[transition-state theory on optB88-vdW//r²SCAN+rVV10] alpha-cristobalite SiO2(101) with 4.9 surface OCH3 sites/nm², reaction OMe* + BuSH → SBu* + MeOH (BuSH = butanethiol), 1.63 nm² slab cell, gas phase at 10 Pa (remark: r2SCAN+rVV10 missed its lab check on sticking probabilities): Arrhenius activation energy of the reaction from the adsorbed state (250 °C) = 1.96 eV, log10 of the rate constant of the reaction from the adsorbed state in s⁻¹ (250 °C) = -7.8, log10 of the reverse rate constant in s⁻¹ (250 °C) = -3.0, log10 of the reaction probability per collision (250 °C) = -19.9